gaseous Ru(chd)(CO)2, name: dicarbonyl(1,3-cyclohexadiene)ruthenium by ωB97X-D3(BJ) -> length of the shortest bond between central Ru and ligand C 1.895 Å, longest center-to-ligand Ru–C distance 2.217 Å, θ(C–Ru–C) 97 °, smallest C-Ru-chd angle 122 degrees, largest C-Ru-chd angle 124 degrees
cleavage of iodine from surface-bound SiClI3, with SiClI2 and I both staying adsorbed, on NbSi2(10-12) terminated by silicon by RPBE//rev-vdW-DF2 (remark: not checked against measurements) -> Δ_rE for separately adsorbed species -1.35 eV
C on S's site beside C on S's site in the same plane in free-standing monolayer 2H-MoS2 by HSE (remark: not checked against measurements) -> formation energy when neutral (from graphite and α-S) 7.94 eV
amorphous Al2O3 with 7.2 OH/nm², reaction O-H* + Ru(C6H6)(chd) → O-Ru(C6H6)(chd·H)* (Ru(C6H6)(chd) = (benzene)(1,3-cyclohexadiene)ruthenium), 1.11 nm² cell, gas at 10 Pa by transition-state theory on r2SCAN+rVV10 (remark: this method missed its lab check on sticking probabilities; a lower path may exist; one patch of a glass that a learned potential made; other bonds change too; the slab has a lower form) -> lg(k_rev/s⁻¹), T = 250 °C 5.8
InGaZnO4 in the amorphous phase, Zn atom (bonded to 5 O; to 4 O without the defect; 3.83 Å from the defect) at an O vacancy holding two H (charge 0; as two H on metals; the missing O was bonded to 3 In and 1 Zn; nearest metals In at 2.1 Å, In at 2.3 Å, Zn at 2.3 Å, In at 2.4 Å and Zn at 2.9 Å) by LAK on r2SCAN geometries (remark: such values missed their lab check; a learned potential made the glass; includes a lasting rearrangement of the glass) -> QCC C_Q for Zn-67 -23.3 MHz
gas-phase reaction AlF2I → AlF2 + I by ωB97M(2)//PBE0-D3(BJ) (remark: not checked against measurements) -> heat of reaction, ΔH, at 298 K 331.8 kJ/mol
the fourth intermediate in the aqueous cleavage of the Si-N bond of Si(NH2)2F-NHSiH3 (a cluster model of silicon nitride) by HF with acetic acid, 3 further explicit waters, etchant at 1 mol/L, its parts already together, associative path; at this point: adduct by ωB97M-V/SMD//B3LYP-D4 -> Wiberg bond order between the central Si and the leaving N 0.59, charge of the central Si in Knizia's intrinsic atomic orbital scheme 1.84 e, IAO partial charge of the leaving nitrogen atom -1.14 e, Wiberg bond index of the newly formed Si–O bond 0.58
Σ19 (331)[1-10] symmetric tilt grain boundary in fcc Au by PBEsol + SOC + Landauer transport (remark: the same calculation in r2SCAN missed its lab check) -> RA 0.369 fΩ m², mean probability of electron backscattering at the interface 24.6 %, Landauer conductance per unit cross-sectional area 0.6669 ×10¹⁵ S/m²
gas-phase reaction P(NMe2)3 + HF → PF(NMe2)2 + HNMe2 by transition-state theory on r2SCAN-D4//PBE0-D3(BJ) (remark: not checked against measurements; the barrier from the reactants' complex may be much higher) -> log10(k_obs/s⁻¹) under pseudo-first-order conditions, 100 Pa co-reactant, 200 °C -2.5, log10(k_obs/s⁻¹) under pseudo-first-order conditions, 100 Pa co-reactant, 300 °C -1.6, log10(k_obs/s⁻¹) under pseudo-first-order conditions, 100 Pa co-reactant, 400 °C -1.0
FSG dielectric (SiOF) with [F] = 7 at.% (Si36F8O68), reaction Si-F + HF → Si-F + HF of one molecule with one Si-F bond, lowest found in a search over such bonds by rev-vdW-DF2 on r2SCAN+rVV10 geometries (remark: barely checked against measurements; the glass is a bond-switching model; probably about 0.2 eV too low, to judge by coupled cluster on molecules) -> ΔE‡ (relative to the separated gas molecule and glass) 0.95 eV
gaseous Mo(NCMe)2, name: bis(acetonitrile)molybdenum by ωB97X-D3(BJ) -> ZPVE 2.544 eV
a-InGaZnO (In:Ga:Zn = 2:1:2), O atom (neighbours Ga at 1.80 Å (which has 5 O), Zn at 1.94 Å (4 O), In at 2.08 Å (6 O)), defect-free, quenched sample 2, 1 eV broadening, energy scale calibrated to ZnO's measured peak by r2SCAN with a full core hole (remark: such values missed their lab check; a learned potential made the glass) -> onset energy of the oxygen K-edge NEXAFS spectrum at the 0.25 Mb level 532.43 eV, centroid energy of the O K-edge absorption spectrum between 528 and 548 eV 538.55 eV, location of the 1st of 2 maxima in the O K-edge absorption cross-section 534.5 eV, absorption peak position E_peak at the O K edge (peak 2 of 2) 537.9 eV
otherwise H-passivated (110) surface of Si, band of the As-H stretch of AsH2 bonded to Si (one mode per cell) at the reacting site after the step AsH3(g) → AsH2* + H* (at two bonded surface atoms (bare Si and bare Si)), 1.3 nm² cell by rev-vdW-DF2 (remark: not checked against measurements; the product may have lower forms) -> IR intensity per cell from the dynamic dipole normal to the surface 0.1 km/mol
SiFN(CH3)2(a) → N(CH3)2(a) + SiF(a) on the Si-terminated (111) surface of TiSi2 with the C54 structure by r2SCAN+rVV10//rev-vdW-DF2 (remark: the same calculation in rev-vdW-DF2 missed its lab check) -> activation barrier relative to the adsorbed reactant 0.58 eV
a-InGaZnO (In:Ga:Zn = 5:1:6), In atom (bonded to 4 O at 2.05 to 2.12 Å), defect-free, quenched sample 4 by r²SCAN (remark: such values missed their lab check, which had only other elements; a learned potential made the glass) -> C_Q(¹¹⁵In) 174 MHz, electric-field-gradient (EFG) asymmetry η 0.54
Re2LaSi2 in Imma, orthorhombic, r2SCAN structure, axes a < b < c by PBEsol + Boltzmann transport with a constant mean free path (remark: the same calculation in r2SCAN missed its lab check; a component's sign depends on the scattering that is assumed; so anisotropic that a polycrystal's value can lie far from the mean) -> ordinary Hall effect (OHE) coefficient in a weak a-axis magnetic field at 295 K (negative for electrons) -1.65 ×10⁻¹⁰ m³/C, ordinary R_H at 295 K (H ∥ b, low-field limit, negative if electron-like) 1.28 ×10⁻¹⁰ m³/C, low-field ordinary Hall coeff. (295 K, B ∥ c, n-type negative) 0.245 ×10⁻¹⁰ m³/C, direction-averaged ordinary low-field Hall coefficient R_H at 295 K (negative for electrons) -0.042 ×10⁻¹⁰ m³/C